DFT results

Task: estimate the r²SCAN result for an O atom (bonded to 1 In and 2 Ga; 3.13 Å from the defect) at an O vacancy (charge 0; the missing O was bonded to 3 In and 1 Ga; nearest metals In at 1.5 Å, Ga at 1.8 Å, In at 2.6 Å, In at 2.7 Å and Ga at 3.2 Å) in amorphous InGaZnO4 of low density (5.53 g/cm³) (remark: such values missed their lab check; a learned potential made the glass; includes a lasting rearrangement of the glass).
Answer: ¹⁷O quadrupolar coupling constant C_Q 4.24 MHz and EFG asymmetry parameter η 0.33